tetragonal Ho2 Ni1 Pt7 (No. 123); r2SCAN; volume per atom 16.2 Å3/atom
orthorhombic B1 O4 Pb1 Ru1 (No. 62); r2SCAN; maximum atomic magnetic moment μ_max 0.63 Bohr magnetons; saturation magnetization 0.13 T; E(lowest non-FM order) − E(FM) 2 meV per magnetic atom
tetragonal tribarium silicate (No. 140), gap: G0W0, wavelength: 589, thickness: 500; r2SCAN with independent particles and G0W0's gap, at 589 nm; sub-direct-gap refractive index n(589 nm) 1.83; birefringence Δn at 589 nm for a photon energy below the direct gap 0.009
orthorhombic Cu1 Na1 S1 (No. 62); r2SCAN; ε_∞ (r2SCAN) 4.56